DFT results

At the DFT (r2SCAN) level, tetragonal WTa<sub>9</sub> (space group P4/mmm, No. 123) shows a V/N of 18 A^3/atom.
According to DFT (r2SCAN), orthorhombic TiBeN<sub>2</sub> (space group Pna2<sub>1</sub>, No. 33) has a V/N of 10 A^3/atom.
At the DFT (r2SCAN) level, tetragonal Nb<sub>4</sub>BaO<sub>6</sub> (space group P4/mmm, No. 123) shows a V/N of 13 A^3/atom.
According to r2SCAN+rVV10, tetragonal Rh<sub>4</sub>ZrSc<sub>3</sub>SbTe<sub>3</sub> (space group P-42m, No. 111) has a V/N of 21 A^3/atom.